{"formula": "CaHgO2", "sg": "P63/mmc", "case": "(11-20) surface, 3.6 Å film", "xc": "r²SCAN+D3(BJ)-ATM", "computed lowest direct bandgap [eV]": 3.287}
{"formula": "L12 PdCu3", "sg": "Pm-3m", "case": "(311) surface, 5.5 Å film", "xc": "r²SCAN", "remark": "doubtful", "DOS within ~0.2 eV of E_F [states/eV per atom]": 0.303}
{"formula": "Mo₂CoNi(100) surface", "sg": "No. 139", "case": "3.7 Å slab", "xc": "LDA", "remark": "doubtful", "DOS within ~0.2 eV of E_F [states/eV per atom]": 1.099}
{"formula": "Au₃Sn₂Bi₂(110) surface", "sg": "No. 12", "case": "12.1 Å slab", "xc": "BEEF-vdW", "vacuum work function [eV]": 4.5}